DFT results

hexagonal B₃Ru₂ (P6₃/mmc), (0001) biaxial strain, ε = +0.5% by GGA-PBEsol -> unit cell dimension a 2.906 Å, c-axis lattice parameter 12.72 Å, density 8.373 g/cm3, average distance from each atom to its closest neighbor 2.048 Å, d_min(B–first shell) 1.853 Å, largest B–ligand distance in the first coordination shell 2.184 Å; vs observed: unstrained B3Ru2 (hexagonal, P63/mmc): a = 2.905, c = 12.81 Å, density 8.32 g/cm³ (theoretical density)